First-principles data

Calculations on the H_i–Fe_i complex in diamond cubic Si (total spin moment of 2 μB in the +1 charge state and 3 μB in the 0 charge state, with a metastable structure in the 0 charge state) with HSE06 (remark: other motions may carry the capture; one vibration describes it poorly; from an extrapolated curve; such barriers missed their lab check, and real ones can be far lower) yield a Marcus capture barrier (hole capture at charge 0) of 0.03 eV.